Calculated properties

Co2Ni3As2, (010) film, about 11 Å thick (on the ordered crystal's own axes), with Mn for the outermost Co
functional: GGA-PBEsol
DOS within ~0.2 eV of E<sub>F</sub>: 0.800 states/eV per atom
spin polarisation near the Fermi level: -2.44 %
largest local magnetic moment (spin contribution): 3.316 Bohr magnetons

Cd<sub>3</sub>Hg<sub>2</sub>S<sub>6</sub>Zn in P3m1, No. 156, neutral Hg monovacancy (site 2 of 2), 48-atom supercell
functional: GGA-PBEsol
calculated maximum gap around the Fermi energy: 0.583 eV
calculated energy gap between occupied and unoccupied states: 0.000 eV

Co<sub>3</sub>Ir<sub>6</sub>ScZr<sub>2</sub> in C2/m, No. 12
functional: HSE
remark: doubtful: it relaxed to a cell whose proportions differ from the given one's by over 8%
heat of formation: -0.73 eV/atom

Ba<sub>3</sub>Co<sub>4</sub>Rh<sub>4</sub>Sn<sub>8</sub>Sr in I4mm, No. 107
functional: HISS
calculated E<sub>g</sub>: 0.00 eV

Ag<sub>2</sub>Pt<sub>3</sub>, thin (0001)-oriented layer, ~12 Å thick, outermost Pt replaced by Ru
functional: HSE12s
calculated E<sub>g</sub>: 0.00 eV

Cd<sub>5</sub>S<sub>6</sub>Zn in P31m, No. 157, Br-on-S substitution (site 1 of 3), sublattice concentration 1/18
functional: r²SCAN
remark: doubtful
substitution energy E<sub>sub</sub>: 1.18 eV

Mo in Im-3m, Pd substituting for Mo, 1 in 32
functional: OFR2
remark: doubtful
DOS within ~0.4 eV of E<sub>F</sub>: 0.690 states/eV per atom

La<sub>3</sub>Pt<sub>4</sub> in R-3, No. 148
functional: AM05
DOS within ~0.4 eV of E<sub>F</sub>: 0.500 states/eV per atom

CsNaPo in P4/nmm, No. 129
functional: GGA-PBEsol
calculated lowest direct bandgap: 1.455 eV

Pt<sub>8</sub>Ta in I4/mmm, No. 139
functional: PET-OMat-S (machine-learned potential)
mean atomic volume: 15.7 Å3/atom

AgZn2Ga in P4/mmm, (110) surface, 9.6 Å film
functional: r²SCAN
remark: doubtful
DOS within ~0.2 eV of E<sub>F</sub>: 0.204 states/eV per atom

Al<sub>2</sub>Fe<sub>3</sub>Si in P6<sub>3</sub>/mmc, No. 194, (10-10) surface plane, 8.3 Å thick layer
functional: r2SCAN+rVV10
remark: doubtful: it includes the strain energy of another functional's geometry
E<sub>surf</sub>: 2.17 J/m^2